Computed values

| Crystal | Space group | Case | Functional | Remark | Result | experimental value |
|---|---|---|---|---|---|---|
| GeSc2TiO6 | R3 | - | LDA | - | volume 11.3 Å³ per atom | - |
| BaMnO3 (barium manganite) | P63mc | - | LDA+U | not the ground state | largest spin moment on one atom 2.952 μB | BaMnO3 (hexagonal, P63/mmc): ordered moment 3 μB (for Mn, 1.8 K) |
| NbHf3O8 | Pm-3m | 1.5 GPa | MACE-MPA-0 (machine-learned potential) | - | volume 10.8 Å³ per atom | - |
| Zn2PbPAs | P4mm | - | SCAN | - | volume 23.2 Å³ per atom | - |
| LaLuAl2O6 | R32 | +2% biaxial strain in the (0001) plane | PBE0@PBE | - | theoretical smallest direct gap 7.312 eV | - |
| AlGa3InN5 | P1 | ordered, space group P1, 60% unlike pairs | PET-OMAD-S (machine-learned potential) | - | formation energy -0.63 eV per atom | - |
| LiInO2 (lithium indium oxide) | R-3m | - | MACE-MPA-0 (machine-learned potential) | - | formation energy -1.75 eV per atom | - |
| CdGeNP | P3m1 | - | PET-OMat-S (machine-learned potential) | - | formation energy 0.09 eV per atom | - |